Calculated properties

crystal	symmetry	case	theory	H–O bond length at the defect [Å]	H···O distance from the defect H atom to the nearest acceptor it points toward [Å]	length of the defect's O-O bond [Å]
orthorhombic HfO2	Pca21	(H_{i}–V_{Hf}) defect complex, defect charge -1, C1 point symmetry	RPBE at r2SCAN's lattice	0.986	1.927	1.497
zircon-type ZrSiO4	-	(H_{i}–V_{Zr}) defect complex, defect charge -1, C1 point symmetry	PBEsol at r2SCAN's lattice	0.995	2.022	1.475